Calculations on the (0 1 0) face of Y5ScN6 (C2/m) (15.3 Å film) with HISS yield an electron affinity χ of 1.65 eV.
With vdW-DF3-opt2, we obtain for the (11-20) surface of Li3YAs2 (P-3m1) (12.6 Å film) an electron affinity χ of 3.38 eV.
With HSE12s, we obtain for the (1 0 0) face of Pb4SnSe2Te3 (Imm2) (8.9 Å film) an electron affinity χ of 3.71 eV.
With HSE06 hybrid DFT, we obtain for the (110) surface of Ga2AsSb (I-42d) (8.4 Å film) an electron affinity χ of 3.69 eV.
With vdW-DF-C09, we obtain for the (11-20) face of BaOsFeO6 (P312) (10.2 Å film) (remark: doubtful) an electron affinity χ of 4.82 eV.
Calculations on the (0 0 1) face of monoclinic PbSeO4 (10.5 Å film) with r²SCAN+rVV10 yield an electron affinity χ of 3.74 eV.
With DFT-LDA, we obtain for the (0 0 1) face of ScAgTe2 (P-421m) (13.7 Å film) an electron affinity χ of 4.51 eV.
With HSEsol, we obtain for the (11-20) face of Mg2CdHgSe4 (P3m1) (8.6 Å film) an electron affinity χ of 4.01 eV.
With HISS, we obtain for a 2D form of PdSnSe4 (C2/m) (4 layers) an electron affinity χ of 5.03 eV.
With DFT-LDA, we obtain for the (0 1 0) face of Pb4SnSe4Te (Cm) (8.7 Å film) an electron affinity χ of 3.76 eV.
Calculations on the (0 0 1) face of CsAuTe (Pmma) (21.8 Å film) with PBEsol+D3(BJ) yield an electron affinity χ of 1.83 eV.
With DFT (PBEsol), we obtain for the (010) surface of KMnF4 (P21/c) (11.5 Å film) an electron affinity χ of 3.98 eV.